Calculated properties

## β-Si3N4 (P63/m), Ge on Si's site next to Hf on Si's site, charge -2, atom: N with 1 Si at 1.65 Å, 1 Hf at 1.92 Å and 1 Ge at 1.93 Å, 1.8 Å from the defect
r2SCAN ΔSCF results
remark: such values missed their lab check
core-level N 1s binding-energy shift (relative to the same site in the perfect crystal): -2.82 eV
core-level N 1s binding-energy shift (relative to the mean over N's sites in the perfect crystal): -2.72 eV
initial-state part of the N 1s shift (relative to the same site in the perfect crystal): -2.31 eV
final-state (screening) part of the N 1s shift (relative to the same site in the perfect crystal): -0.51 eV

## hexagonal BN, B–O complex (B$_{\mathrm{N}}$–O$_{\mathrm{N}}$), at the measured lattice, charge +1, atom: N with 3 B at 1.41 to 1.47 Å, 2.5 Å from the defect
HSE06 ΔSCF on r2SCAN geometries results
remark: such values missed their lab check
core-level N 1s binding-energy shift (relative to the perfect crystal): 1.37 eV

## α-cristobalite SiO2(101) with 4.9 single silanols per nm², N atom (in C12H31GaN3; bonded to 2 C and Ga; accepting an H bond from O) of reacted Ga(NEt2)3 (turned into C12H31GaN3 (with H from the slab, on O)), coverage 0.61 per nm²
r2SCAN ΔSCF on r2SCAN+rVV10 geometries results
remark: not checked against measurements; other products may be lower
core-level N 1s binding-energy shift (relative to N bonded to 2 C and Ga in gaseous Ga(NEt2)3): 0.54 eV
initial-state part of the N 1s shift (relative to N bonded to 2 C and Ga in gaseous Ga(NEt2)3): 1.15 eV
final-state (screening) part of the N 1s shift (relative to N bonded to 2 C and Ga in gaseous Ga(NEt2)3): -0.61 eV

## wurtzite AlN (P6$_{3}$mc), Hf–Sc complex (Hf$_{\mathrm{Al}}$–Sc$_{\mathrm{Al}}$), charge +1, atom: N with 2 Al at 1.88 to 1.89 Å, 1 Hf at 2.01 Å and 1 Sc at 2.10 Å, 2.0 Å from the defect
r2SCAN ΔSCF results
remark: such values missed their lab check
core-level N 1s binding-energy shift (relative to the perfect crystal): 0.44 eV
initial-state part of the N 1s shift (relative to the perfect crystal): 0.74 eV
final-state (screening) part of the N 1s shift (relative to the perfect crystal): -0.30 eV